Simulation summary

According to transition-state theory on optB88-vdW//r2SCAN+rVV10, the reaction MoF6 → MoF5* + F* at a full inhibitor layer of acetic acid (bound by AcOH + NH2* → C2H3O2* + NH3; 4.3 per nm²) on amorphous Si3N4 with 4.3 NH2 and 4.3 NH per nm² (1.16 nm² cell, gas at 10 Pa) (remark: not checked against measurements; from a constrained structure, not a true saddle; its edge-sharing tetrahedra may be unusually reactive; one patch of a glass that a learned potential made; the product can fall back, so it assumes a further step that takes 1 s; the slab has a lower form; with estimated vibrations) has a log10(net TOF / s⁻¹) at 250 °C, without competing reactions of -4.0, a log10(net TOF / s⁻¹) at 400 °C, without competing reactions of -6.2 and a log10(net TOF / s⁻¹) at 550 °C, without competing reactions of -7.5. According to LAK with a full core hole on r2SCAN geometries, an O atom (neighbours In at 2.06 Å (which has 5 O), In at 2.26 Å (6 O), In at 2.33 Å (6 O), In at 2.37 Å (6 O)) in In<sub>2</sub>O<sub>3</sub> with an amorphous structure (non-defective cell, melt-quench realization 3, spectrum broadened by 1 eV, photon energies calibrated using the experimental ZnO peak) (remark: such values missed their lab check; a learned potential made the glass) has a X-ray absorption onset E<sub>onset</sub> at the O K edge (0.25 Mb criterion) of 531.34 eV, a centroid energy of the O K-edge absorption spectrum between 528 and 548 eV of 538.03 eV, an oxygen K-edge absorption peak energy (1st of 3 peaks) of 533.3 eV, an energy of the 2nd of 3 peaks in the O K-edge XANES of 537.6 eV and an O K-edge XANES peak position (peak 3 of 3) of 545.1 eV. According to rev-vdW-DF2, 3-hexyne adsorbed on Ru(0001), with a full layer of H in fcc hollows (coverage 0.99 per nm², reacted: C6H11 (with H from the surface, on H and Ru)) (remark: not checked against measurements; other products may be lower) has a reaction energy for chemisorption from the gas, with reaction at the surface (negative = exothermic) of -1.38 eV. According to r2SCAN on HSE06 geometries, an Al–In defect pair (Al<sub>Si</sub>–In<sub>Si</sub>) in Si (charge -1, spin 1/2, about C3v symmetry, nucleus: Si with 3 Si at 2.33 to 2.34 Å and 1 In at 2.52 Å, 4.17 Å from the atom with the most spin, mean of 3 alike) (remark: the isotropic part lacks core polarization) has a Fermi-contact hyperfine coupling a for silicon-29 of -8.80 MHz and an anisotropic HF interaction constant b for ²⁹Si (defined by A∥ = a + 2b) of -3.47 MHz. According to LDA, orthorhombic antipolar HfO<sub>2</sub> (space group No. 61, Pbca) containing yttrium on 6.25% of its cation sites and charge-balancing oxygen vacancies on 1.56% of its O sites (zero pressure, one Hf<sub>30</sub>Y<sub>2</sub>O<sub>63</sub> SQS) (remark: not checked against measurements) has a ΔE relative to the polar Pca2_1 phase of -9.9 meV per formula unit. At the RPBE//rev-vdW-DF2 level, the reaction MoHCp2* → MoH(Cp)* + (Cp)* on Si-terminated tetragonal MoSi2(112) shows an E<sub>TS</sub> − E<sub>IS</sub>, with the adsorbed reactant as initial state of 1.03 eV. At the r2SCAN+rVV10 level, NH3 adsorbed on a full inhibitor layer of (dimethylamino)trimethylsilane (bound by SiMe3(NMe2) + H* → SiC3H9* + C2H7N; 2.8 per nm²) on amorphous SiO<sub>2</sub> with 4.1×10¹⁴ OH/cm² (cell footprint 1.45 nm²) (remark: one patch of a glass that a learned potential made; the slab has a lower form) shows a dipole moment change per cell upon adsorption (positive end outward = positive) of -0.10 e Å, a ΔE<sub>ZPE</sub> of adsorption of 0.07 eV and a molar entropy of adsorption (harmonic) at 250 °C and 1 bar of -122 J/(mol K). According to scalar-relativistic ωB97M-V, an isolated system of one neutral arsenic atom and one neutral zirconium atom (lowest unrestricted SCF solution located) (remark: unlike r2SCAN's) has a N<sub>α</sub> − N<sub>β</sub> at R = 1.5 Å of 1 and a N<sub>α</sub> − N<sub>β</sub> at R = 1.6 Å of 1. At the r2SCAN+rVV10//rev-vdW-DF2 level, SiF<sub>3</sub>CH<sub>3</sub>* → SiF<sub>2</sub>CH<sub>3</sub>* + F* on W(110) (remark: the same calculation in rev-vdW-DF2 missed its lab check; DFT didn't follow the whole path) shows an E<sub>TS</sub> − E<sub>IS</sub>, with the adsorbed reactant as initial state of 0.22 eV and a transition-state energy relative to the gas-phase reactant of -0.22 eV. At the RPBE on r2SCAN geometries level, the γ-line for a rigid shift of 1/2[1-10] on the (111) plane of Al (Fm-3m) (remark: not checked against measurements) shows an unstable SFE with out-of-plane relaxation only of 319 mJ/m². At the r2SCAN+rVV10 level, the etch step *Ni + *Cl → NiCl(g) (the Ni is an adatom, and takes Cl from the terrace) on (110) surface of NiAl with 1.1 terrace Cl per nm² (simulation cell with a 0.92 nm² cross-section parallel to the surface) (remark: not checked against measurements; another form of the site takes a further ligand with no barrier; the open-shell product is less sure) shows a net reaction energy after product desorption of 3.13 eV. According to ωB97M-V//ωB97X-D3(BJ), the gas-phase dissociation InMe(OSiH3) → InMe + SiH3O (remark: not checked against measurements) has a ΔE<sub>diss</sub>(0 K) of 2.72 eV. At the r²SCAN level, an O atom (bonded to 1 In and 3 Zn; 2.81 Å from the defect) at interstitial H (charge -1; as H on metal; nearest metals Zn at 1.7 Å, Zn at 1.8 Å, In at 2.7 Å, Zn at 2.7 Å and Zn at 2.9 Å) in In-Zn-O in the amorphous phase (In:Zn at. ratio 1:3) (remark: not checked against measurements; a learned potential made the glass; usually not the lowest form at this charge; without the cell's charged background, about 0.2 eV higher per unit of positive charge; with the core hole its sign may differ) shows an initial-state ΔBE(O 1s) vs. the O mean in the defect-free film of 0.05 eV and an initial-state O 1s core-level binding energy shift relative to the same atom in the defect-free structure of -0.05 eV. According to ωB97X-D3(BJ), the insertion channel of the gas-phase SiF<sub>2</sub> + GeCl<sub>4</sub> reaction leading to GeCl<sub>3</sub>SiClF<sub>2</sub> has a reaction entropy ΔS<sub>r</sub> (298 K, 1 bar) of -149.2 J/(mol K) and a ΔZPE of reaction of 7.5 kJ/mol. According to transition-state theory with Eckart tunneling on PW6B95-D3(BJ)//ωB97X-D3(BJ), the gas-phase silylation MoO2F2 + SiH4 → MoO2(SiH3)F + HF (remark: not checked against measurements) has a log10 of the bimolecular rate constant in cm³/(molecule·s) at 100 °C (high-pressure limit) of -35.6, a log10 of the bimolecular rate constant in cm³/(molecule·s) at 200 °C (high-pressure limit) of -30.8, a log10 of the bimolecular rate constant in cm³/(molecule·s) at 300 °C (high-pressure limit) of -27.5 and a log10 of the bimolecular rate constant in cm³/(molecule·s) at 400 °C (high-pressure limit) of -25.2. According to r²SCAN, a Hf atom occupying a Si lattice site in 4H-SiC (P6<sub>3</sub>mc) (Wyckoff 2a site, 4-fold coordinated by C, mean neighbour distance 1.88 Å) has a Bader charge of the Hf atom in charge state 0 of 2.10 e.